{"compound": "(100) orthorhombic PdNiGe2 surface", "space_group": "Pmn21", "system": "thickness t = 7.1 Å", "method": "MS2", "calculated band gap [eV]": 0.0}